According to DFT-PBEsol, an ultrathin sheet of TaWSe4 has a work function of 5.4 eV. At the MS2 level, an ultrathin sheet of WReS4 (under an in-plane biaxial strain of +0.5%) shows a work function of 4.4 eV.